DFT results

With r²SCAN+rVV10, we obtain for an In atom (bonded to 3 C, and to O of the surface) of intact adsorbed InMe3 on hydroxylated anatase TiO2 (001) facet with 4.7 singly coordinated OH groups per nm² (surface coverage 0.78 nm⁻²) (remark: the real surface's full reconstruction is left out) a shortest bond length In-C of 2.18 Å, a longest bond length In-C of 2.19 Å, a bond length In-O (to the surface) of 2.35 Å and a height above the adsorbate-free surface's top heavy atom of 2.2 Å.